Simulation summary

According to DSH, Cl substituting for F (site 5 of 5) in AgSeF5 [Cc] (5% Cl) has a calculated largest energy gap near the Fermi level of 6.582 eV and a calculated E_LUMO − E_HOMO of 6.582 eV. According to r2SCAN, the (110) facet of tetragonal PdPt2Co [P4/mmm, #123] (d_slab = 5.7 Å) has a vacuum work function of 5.17 eV. At the HSE06 level, the (100) facet of tetragonal AuKTe2 [P4/mbm, #127] (d_slab = 16.1 Å) shows a calculated Eg (direct) of 1.630 eV. At the HSE12 level, the (100) facet of monoclinic Ag4AuPd [C2/m, #12] (d_slab = 17.0 Å) shows a calculated electronic band gap of 0.00 eV. At the PBEsol level, cadmium replacing magnesium (next to 4 Au, 4 Ir and 6 Mg) in tetragonal Au2IrMg3 [P4/mmm, #123] (1 of 12 replaced) shows a near-Fermi-level density of states (DOS, window half-width ≈ 0.4 eV) of 0.310 states/eV per atom. According to rMS-RPBEl, Zn substituting for Ti in Ti2C [I41/amd] (1 in 16) (remark: doubtful: it includes the strain energy of another functional's geometry) has a substitutional energy of 2.46 eV. According to r2SCAN+D4, N substituting for O in Lu2O2S [P-3m1] (1 in 12) has a cell spin magnetic moment of 1 μB and a largest local spin magnetic moment μ_spin of 0.641 μB. At the r2SCAN+SOC level, the (110) facet of cubic Bi2SnHg [Fm-3m, #225] (d_slab = 10.8 Å) (remark: doubtful) shows a near-Fermi-level density of states (DOS, window half-width ≈ 0.2 eV) of 0.420 states/eV per atom. According to r2SCAN+D3(BJ)-ATM+SOC, Pt2STe3 [C2/m] has a near-Fermi-level density of states (DOS, window half-width ≈ 0.4 eV) of 0.258 states/eV per atom. According to r2SCAN, tetragonal Al2MgSe4 [I-42m, #121] has a hole effective mass (harmonic mean over directions) of 1.051 m_0, a Voigt–Reuss–Hill shear modulus of 20.88 GPa, an E_Hill of 53.64 GPa, a C11 of 63.81 GPa, a C12 of 47.04 GPa and a C13 of 26.19 GPa. At the PET-OMat-S (machine-learned potential) level, a neutral aluminum vacancy (next to 6 Al, 6 Cu and 2 Ni) in orthorhombic Al6Cu5Ni [Cmmm, #65] (36-atom cell, μi = μi(pure element)) shows a defect formation energy of 0.74 eV. According to PBEsol, gallium replacing aluminum (site 1 of 2) in monoclinic Al2In5Sb7 [Cm, #8] (1 of 6 replaced) has a calculated E_LUMO − E_HOMO of 0.000 eV. At the PBEsol level, the (001) surface of Ba4PtP [C2/c] (6.3 Å film) shows a surface formation energy of 0.30 J/m². At the r2SCAN+rVV10 level, HfCoSi [I4/mmm] shows a near-Fermi-level density of states (DOS, window half-width ≈ 0.2 eV) of 0.547 states/eV per atom. At the HSE06 level, bismuth replacing platinum in a sheet of PtSnHfS6 (1 of 4 replaced) shows a conduction band minimum below the vacuum level of 6.53 eV. At the r2SCAN level, sulfur replacing selenium (next to 3 Cr and 1 Mn) in rhombohedral AlCr3Mn2Se8 [R-3m, #166] (1 of 16 replaced) shows a cell spin magnetic moment of 38 μB and a largest local spin magnetic moment μ_spin of 4.373 μB. At the r2SCAN level, a (110)-cut slab of IrMo (thickness ≈ 10 Å, indexed as {100} in the underlying cubic cell, Cu substituted for the outermost Ir) shows a vacuum work function of 4.12 eV. At the r2SCAN+rVV10 level, zinc replacing germanium in tetragonal PtMn2Ge [P4/mmm, #123] (1 of 8 replaced) (remark: doubtful: it includes the strain energy of another functional's geometry) shows a substitutional energy of -0.25 eV. At the HSE06 level, the (001) surface of Sc2Ta3C4 [C2/m] (13.7 Å film) shows a calculated electronic band gap of 0.00 eV. According to r2SCAN, the (11-20) surface of InAlO3 [R3c] (5.1 Å film) has a conduction band minimum below the vacuum level of 4.44 eV. According to rev-vdW-DF2, a (010)-cut slab of MoW2Nb (roughly 9 angstroms thick, using the ordered phase's crystallographic axes, outermost molybdenum atoms replaced by cobalt) has a vacuum work function of 4.65 eV. According to r2SCAN, the (001) facet of rock-salt YS (d_slab = 8.2 Å) has a near-Fermi-level density of states (DOS, window half-width ≈ 0.2 eV) of 0.320 states/eV per atom. At the r2SCAN level, tetragonal Cr2LaSi2C [P4/mmm, #123] shows a near-Fermi-level density of states (DOS, window half-width ≈ 0.4 eV) of 0.520 states/eV per atom, a spin polarization around the Fermi energy of -4.56 % and a largest local spin magnetic moment μ_spin of 1.422 μB. At the HSE06 level, the (11-20) surface of HfNbCS [P-6m2] (8.3 Å film) shows a near-Fermi-level density of states (DOS, window half-width ≈ 0.2 eV) of 0.198 states/eV per atom.